DFT results

Compound	System	Method	Remark	Result
a-InZnO (In:Zn = 1:3)	O atom (bonded to 3 Zn; 2.94 Å from the defect) at interstitial H (charge +1; as a hydroxyl; nearest metals Zn at 2.3 Å, Zn at 2.4 Å, In at 2.7 Å, Zn at 2.9 Å and Zn at 3.2 Å)	LAK on r²SCAN geometries	such values missed their lab check; a learned potential made the glass; includes a lasting rearrangement of the glass	nuclear quadrupole coupling constant C_Q of ¹⁷O -3.80 MHz
amorphous In-Zn oxide (In:Zn = 1:2)	O atom (bonded to 3 In and 1 Zn at 2.07 to 2.33 Å), defect-free, quenched sample 7	HSE06 on r²SCAN geometries	such values missed their lab check; a learned potential made the glass	nuclear quadrupole coupling constant C_Q of ¹⁷O -1.65 MHz
amorphous InGaZnO_x (In/Ga/Zn molar ratio 1/3/6)	O atom (bonded to 2 Ga and 1 Zn; 3.95 Å from the defect) at an O vacancy with one H 2.3 Å away (charge -1; as H on metal; the missing O was bonded to 1 Ga and 3 Zn; the metals nearest to the vacant site are Ga at 1.5 Å, Zn at 1.7 Å, Zn at 1.7 Å, Zn at 2.6 Å and In at 3.4 Å)	HSE06 on r²SCAN geometries	such values missed their lab check; a learned potential made the glass; metals trap two of the electrons, and in HSE06 such forms are almost never as stable as charge +1	nuclear quadrupole coupling constant C_Q of ¹⁷O 4.61 MHz
amorphous Ga-Zn oxide (Ga:Zn = 2:1)	O atom (bonded to 1 Ga and 2 Zn; 2.42 Å from the defect) at interstitial H (charge -1; as H on metal; nearest metals Zn at 1.6 Å, Ga at 1.8 Å, Ga at 2.9 Å, Zn at 3.1 Å and Zn at 3.2 Å)	HSE06 on r²SCAN geometries	such values missed their lab check; a learned potential made the glass; usually not the lowest form at this charge	nuclear quadrupole coupling constant C_Q of ¹⁷O -3.33 MHz
a-GaZnO (Ga:Zn = 1:2)	O atom (bonded to 4 Zn; 2.93 Å from the defect) at an O vacancy (charge +2; the missing O was bonded to 1 Ga and 3 Zn; nearest metals Zn at 2.3 Å, Zn at 2.4 Å, Zn at 2.7 Å, Ga at 3.0 Å and Ga at 3.5 Å)	DFT-r2SCAN	such values missed their lab check; a learned potential made the glass	nuclear quadrupole coupling constant C_Q of ¹⁷O 1.02 MHz; asymmetry ηQ of the quadrupole coupling tensor 0.88
amorphous InGaZnO_x (In/Ga/Zn molar ratio 1/1/2)	O atom (bonded to 3 In and 1 Zn; 3.49 Å from the defect) at an O vacancy (charge +2; the missing O was bonded to 1 In and 2 Ga; nearest metals Ga at 1.8 Å, In at 2.4 Å, Ga at 2.7 Å, Ga at 3.2 Å and In at 3.6 Å)	LAK on r²SCAN geometries	such values missed their lab check; a learned potential made the glass	nuclear quadrupole coupling constant C_Q of ¹⁷O 1.69 MHz
amorphous InGaZnO_x (In/Ga/Zn molar ratio 3/2/1)	O atom (bonded to 1 In and 2 Ga; 2.59 Å from the defect) at an O vacancy (charge 0; the missing O was bonded to 3 In and 1 Ga; nearest metals In at 1.9 Å, In at 2.1 Å, In at 2.4 Å, Ga at 2.4 Å and Ga at 3.7 Å)	HSE06 on r²SCAN geometries	such values missed their lab check; a learned potential made the glass; it may ionize in a larger cell	nuclear quadrupole coupling constant C_Q of ¹⁷O 5.15 MHz
amorphous In-Ga-Zn oxide (In:Ga:Zn = 1:4:1)	O atom (bonded to 2 In and 2 Ga; 2.92 Å from the defect) at interstitial H (charge -1; as H on metal; nearest metals In at 1.9 Å, Ga at 1.9 Å, Zn at 2.6 Å, Ga at 2.8 Å and Zn at 3.1 Å)	DFT-r2SCAN	such values missed their lab check; a learned potential made the glass; usually not the lowest form at this charge; includes a lasting rearrangement of the glass	nuclear quadrupole coupling constant C_Q of ¹⁷O -3.13 MHz; asymmetry ηQ of the quadrupole coupling tensor 0.52
a-GaZnO (Ga:Zn = 1:1)	O atom (bonded to 1 Ga and 2 Zn; 3.52 Å from the defect) at interstitial H (charge +1; as a hydroxyl; nearest metals Ga at 2.4 Å, Zn at 2.6 Å, Ga at 3.2 Å, Zn at 3.4 Å and Zn at 3.6 Å)	LAK on r²SCAN geometries	such values missed their lab check; a learned potential made the glass; includes a lasting rearrangement of the glass	nuclear quadrupole coupling constant C_Q of ¹⁷O 4.24 MHz
a-GaZnO (Ga:Zn = 1:5)	O atom (bonded to 1 Ga and 3 Zn; 3.73 Å from the defect) at interstitial H (charge -1; as a hydroxyl; nearest metals Zn at 2.5 Å, Zn at 2.5 Å, Zn at 3.3 Å, Zn at 3.4 Å and Zn at 3.6 Å)	DFT-r2SCAN	such values missed their lab check; a learned potential made the glass; it may ionize in a larger cell; metals trap two of the electrons, and in HSE06 such forms are almost never as stable as charge +1	nuclear quadrupole coupling constant C_Q of ¹⁷O 2.65 MHz; asymmetry ηQ of the quadrupole coupling tensor 0.40
amorphous In-Ga oxide (In:Ga = 3:1)	O atom (bonded to 2 In and 1 Ga; 3.23 Å from the defect) at interstitial H (charge -1; as H on metal; nearest metals In at 1.8 Å, In at 1.9 Å, Ga at 2.8 Å, In at 3.1 Å and In at 3.4 Å)	HSE06 on r²SCAN geometries	such values missed their lab check; a learned potential made the glass; usually not the lowest form at this charge	nuclear quadrupole coupling constant C_Q of ¹⁷O 5.22 MHz
amorphous InGaZnO_x (In/Ga/Zn molar ratio 2/1/3)	O atom (bonded to 1 In, 1 Ga and 1 Zn; 2.98 Å from the defect) (the lower in coupling of 2 such) at an O vacancy (charge 0; the missing O was bonded to 3 In and 1 Zn; nearest metals Zn at 1.9 Å, In at 1.9 Å, In at 2.1 Å, In at 2.3 Å and Ga at 3.3 Å)	LAK on r²SCAN geometries	such values missed their lab check; a learned potential made the glass	nuclear quadrupole coupling constant C_Q of ¹⁷O 4.57 MHz